Simulation summary

Compound, Symmetry, System, Theory, Remark, Result
(11-20) RuMo surface, P-6m2, 9.6 Å film, PBEsol, -, density of states within about 0.2 eV of the Fermi level 1.010 states/eV per atom
(11-20) ordered HgS0.5Se0.5 surface, P3m1, 6.4 Å film, PBE+D3, -, ionization energy 5.7 eV
BaHfTe3, Pnma, "(100) surface, 8.0 Å film", PBE, doubtful: it includes the strain energy of another functional's geometry, surface energy 0.3 J/m2
HfSi7C8, Pm, "N at the C position (site 6 of 8), 12.5% N", PBEsol, -, lattice constant a 5.435 Å; lattice constant b 3.126 Å; lattice constant c 10.23 Å; mean distance from the doped site to its 4 nearest neighbours 1.934 Å; change in volume per atom -0.908 %
PdPtIr2Si4, Pm, "neutral antisite Pt on the Pd sublattice, 32-atom cell, from the pure elements", PBEsol, -, defect formation energy -0.3 eV
ordered Hf0.25Ti0.75Si2, Amm2, "In at the Si position (next to 2 Hf, 6 Si and 4 Ti), 6.25% In", revPBE, -, density of states within about 0.4 eV of the Fermi level 0.290 states/eV per atom
ordered Si0.5Ge0.5O2, P21, -, r2SCAN, -, computed band gap 5.3 eV
(11-20) NiAs-type CrTe surface, P63/mmc, 6.0 Å film, PBE, -, density of states within about 0.4 eV of the Fermi level 0.515 states/eV per atom; spin polarisation near the Fermi level 45.39 %; largest spin moment on one atom 4.283 μB
FeCo2, Cmcm, "(001) surface, 6.1 Å film", vdW-DF-cx, -, density of states within about 0.2 eV of the Fermi level 1.205 states/eV per atom; spin polarisation near the Fermi level -60.49 %; largest spin moment on one atom 2.678 μB
RuLaBa2O6, R-3, "Ir at the Ru position, 14.3% Ir", PBEsol, doubtful, lattice constant a 6.054 Å; lattice constant c 14.56 Å; mean distance from the doped site to its 6 nearest neighbours 1.959 Å; change in volume per atom 0.038 %
(11-20) NiCoRu surface, P3m1, 3.8 Å film, MACE-MPA-0 (machine-learned potential), -, surface energy 2.4 J/m2
(010) MoW2GeSi5 surface, Fmm2, 20.4 Å film, PET-MAD-S 1.6 (machine-learned potential), -, surface energy 2.3 J/m2